First-principles data

Compound & Space group & System & Theory & Remark & Result \\
\hline
α-quartz SiO2 & P3221 & Te on O's site, net spin 1 μB at charge +1 and 0 μB at charge 0 & HISS & such values missed their lab check & reorganisation energy λ for q = +1, starting at the q = 0 equilibrium geometry 0.96 eV; Huang–Rhys factor on the q = +1 potential energy surface, starting from the q = 0 structure 21; effective phonon energy at charge +1, +1/0 configuration coordinate 35 meV; reorganisation energy λ for q = 0, starting at the q = +1 equilibrium geometry 0.99 eV; Huang–Rhys factor on the q = 0 potential energy surface, starting from the q = +1 structure 21; effective phonon energy at charge 0, +1/0 configuration coordinate 36 meV \\
monoclinic HfO2 & P21/c & interstitial N, net spin 0 μB at charge -1 and 1 μB at charge -2 & r²SCAN & one charge is never the lowest (negative U); from an extrapolated curve; such values missed their lab check & reorganisation energy λ for q = -2, starting at the q = -1 equilibrium geometry 3.23 eV \\
diamond cubic Si & Fd-3m & interstitial B, net spin 1 μB at charge 0 and 0 μB at charge -1 & r²SCAN & one charge is never the lowest (negative U); such values missed their lab check & reorganisation energy λ for q = 0, starting at the q = -1 equilibrium geometry 0.21 eV; Huang–Rhys factor on the q = 0 potential energy surface, starting from the q = -1 structure 9.9; effective phonon energy at charge 0, 0/-1 configuration coordinate 22 meV; reorganisation energy λ for q = -1, starting at the q = 0 equilibrium geometry 0.18 eV; Huang–Rhys factor on the q = -1 potential energy surface, starting from the q = 0 structure 9.0; effective phonon energy at charge -1, 0/-1 configuration coordinate 21 meV \\
beta-Si3N4 & P63/m & interstitial Rh, net spin 1 μB at charge -2 and 0 μB at charge -3 & DD-r²SCAN & one charge is never the lowest (negative U); the same atoms are lower as another defect; such values missed their lab check & reorganisation energy λ for q = -2, starting at the q = -3 equilibrium geometry 0.99 eV; Huang–Rhys factor on the q = -2 potential energy surface, starting from the q = -3 structure 21; effective phonon energy at charge -2, -2/-3 configuration coordinate 41 meV; reorganisation energy λ for q = -3, starting at the q = -2 equilibrium geometry 1.42 eV; Huang–Rhys factor on the q = -3 potential energy surface, starting from the q = -2 structure 20; effective phonon energy at charge -3, -2/-3 configuration coordinate 65 meV \\
wurtzite GaN & - & Pt at the Ga position, total spin moment of 2 μB in the +1 charge state and 3 μB in the 0 charge state & HSE06 & such values missed their lab check & reorganisation energy λ for q = +1, starting at the q = 0 equilibrium geometry 0.53 eV; Huang–Rhys factor on the q = +1 potential energy surface, starting from the q = 0 structure 13; effective phonon energy at charge +1, +1/0 configuration coordinate 34 meV; reorganisation energy λ for q = 0, starting at the q = +1 equilibrium geometry 0.58 eV; Huang–Rhys factor on the q = 0 potential energy surface, starting from the q = +1 structure 14; effective phonon energy at charge 0, +1/0 configuration coordinate 35 meV \\
InGaZnO$_4$ & P2/m, #10 & vacancy-Si pair (Vac$_{\mathrm{O}}$–Si$_{\mathrm{Ga}}$), ordered-cation model, O site with local environment Ga×1, In×3, mean 2.15 Å, N↑ − N↓ equivalent to 0 μB at q = +3 and 1 μB at q = +2 & HSE06 & one charge is never the lowest (negative U); the pair isn't bound at some charges; from an extrapolated curve; such values missed their lab check & reorganisation energy λ for q = +2, starting at the q = +3 equilibrium geometry 0.64 eV; Huang–Rhys factor on the q = +2 potential energy surface, starting from the q = +3 structure 25 \\
wurtzite AlN & - & vacancy-Y pair (Vac$_{\mathrm{Al}}$–Y$_{\mathrm{Al}}$), overall spin moment 2 μB when the defect charge is -1, 1 μB when it is -2, metastable arrangement when it is -1 & r²SCAN & such values missed their lab check & reorganisation energy λ for q = -1, starting at the q = -2 equilibrium geometry 0.52 eV; Huang–Rhys factor on the q = -1 potential energy surface, starting from the q = -2 structure 9.9; effective phonon energy at charge -1, -1/-2 configuration coordinate 39 meV; reorganisation energy λ for q = -2, starting at the q = -1 equilibrium geometry 0.60 eV; Huang–Rhys factor on the q = -2 potential energy surface, starting from the q = -1 structure 11; effective phonon energy at charge -2, -1/-2 configuration coordinate 44 meV \\
zinc blende InP & F$\bar{4}$3m, #216 & P vacancy defect, total spin moment of 0 μB in the +1 charge state and 1 μB in the 0 charge state & r²SCAN & one charge is never the lowest (negative U); such values missed their lab check & reorganisation energy λ for q = +1, starting at the q = 0 equilibrium geometry 0.46 eV; reorganisation energy λ for q = 0, starting at the q = +1 equilibrium geometry 0.45 eV \\
4H-SiC & P63mc & C on Si's site next to interstitial H, on the quasi-cubic site of Si, net spin 1 μB at charge 0 and 0 μB at charge -1 & HISS & such values missed their lab check & reorganisation energy λ for q = 0, starting at the q = -1 equilibrium geometry 0.91 eV; Huang–Rhys factor on the q = 0 potential energy surface, starting from the q = -1 structure 5.2; effective phonon energy at charge 0, 0/-1 configuration coordinate 185 meV; reorganisation energy λ for q = -1, starting at the q = 0 equilibrium geometry 0.57 eV; Huang–Rhys factor on the q = -1 potential energy surface, starting from the q = 0 structure 3.3; effective phonon energy at charge -1, 0/-1 configuration coordinate 187 meV \\